First-principles data

Calculations on gaseous VCl3(NiPr2)⁻ (triplet, anion of: trichloro(diisopropylamido)vanadium) with ωB97M-V//ωB97X-D3(BJ) (remark: the singlet is spin-contaminated, so the true gap is probably about twice this) yield an electronic energy of the singlet relative to the triplet of 0.51 eV.